Simulation summary

When the reaction Si-O + H2O → Si-OH + H-O of one molecule with one Si-O bond in Si<sub>22</sub>C<sub>22</sub>O<sub>33</sub>H<sub>66</sub> model of organosilicate glass (SiCOH) with a methyl-to-silicon ratio of 1 (local geometry of one site picked for low-energy transition and final states: 1.65 Å bond from the attacked Si (3 O and 1 C ligands) to the leaving O (bound to 2 Si, 128° apart)) is calculated with rev-vdW-DF2 on r²SCAN+rVV10 geometries (remark: not checked against measurements; the glass is a bond-switching model), the reactant complex energy with respect to the isolated molecule and the empty glass is -0.37 eV.